1. C₂H₅_ads → C₂H₄_ads + H_ads on aluminum-terminated NiAl(100): RPBE//rev-vdW-DF2 activation barrier relative to the adsorbed reactant 1.19 eV
2. amorphous HfO2 with 6.7 OH per nm², band of the O-H stretch of OH bonded to two Hf (the higher in wavenumber of 2 such; one mode per cell) at the reacting site before the step O-H* + O-HfCl3* → (O)2HfCl2* + HCl (earlier: HfCl4 binds at O-H and loses Cl as HCl), 1.2 nm² cell: rev-vdW-DF2 (remark: not checked against measurements; one small patch, and a learned potential made the glass) infrared intensity I⊥ (per cell, field perpendicular to the surface plane) 19 km/mol
3. reaction cyclo[CH2CH2CH2CHCHCH]* → chd* + H* on Mo/Si-terminated tetragonal MoSi2(110), chd: 1,3-cyclohexadiene: optB88-vdW//rev-vdW-DF2 (remark: the same calculation in rev-vdW-DF2 missed its lab check) activation barrier relative to the adsorbed reactant 0.47 eV
4. β-Ga2O3 in C2/m, C on O's site next to interstitial H, on the O site with 3 Ga neighbours at a mean 1.91 Å, net spin 1 μB at charge 0 and 0 μB at charge -1: HISS (remark: one charge is never the lowest (negative U); this method missed its lab check) (0/-1) defect level above the top of the valence band 3.12 eV, (0/-1) defect level below the bottom of the conduction band 2.27 eV
5. fluorinated wurtzite-phase ZnO(101̄0) carrying 11.9 F/nm², C atom (bonded to O and 2 C; one of 2 alike) of intact adsorbed acetylacetone (enol), adsorbed at an areal density of 0.75/nm²: r2SCAN ΔSCF on r2SCAN+rVV10 geometries (remark: not checked against measurements; the surface is metastable, as it has a lower form; at best metastable, as a reacted form is lower; a bond of the surface opens; less sure, as electrons probably drifted into a level that the hole pulls down) ΔEB C 1s vs. gas-phase Hacac C bonded to O and 2 C (C–O 1.25 Å, C–C 1.43–1.50 Å) 0.99 eV, final-state (screening) part of the C 1s shift (relative to C bonded to O and 2 C in gaseous Hacac, C-O 1.25 Å, C-C 1.43 to 1.50 Å) -1.29 eV
6. Na+Ga co-substituted ZnO in the zinc blende structure (cation site fractions: Na 4.17%, Ga 4.17%), fully relaxed Zn₄₄Na₂Ga₂O₄₈ supercell, one special quasi-random structure: DFT (PBEsol) (remark: not checked against measurements) energy above the wurtzite phase 23.7 meV per formula unit
7. Al(CH3)3Cl adsorbed on Al-terminated D023-ZrAl3(110): rev-vdW-DF2 Bader charge on the adsorbate (net) -0.90 e, ΔΦ (after minus before adsorption) at one adsorbate per 1.47 nm² 0.38 eV, largest harmonic frequency of the adsorbed species 3030 cm^-1
8. product complex of the gas-phase ligand exchange Sb(N(CH3)2)3 + SiH2Cl2 → Sb(N(CH3)2)2Cl + SiH2ClN(CH3)2, singlet state: ωB97X-D3(BJ) r_Sb–N (bond cleaved in the reaction) 2.97 Å, Mayer bond order of the Sb–N bond broken in the reaction 0.07, r_Si–Cl (bond cleaved in the reaction) 3.95 Å, Mayer bond order of the Si–Cl bond broken in the reaction 0.00, distance between the Sb and Cl atoms that become bonded in the reaction 2.37 Å, Mayer bond order of the new Sb–Cl bond made by the reaction 0.92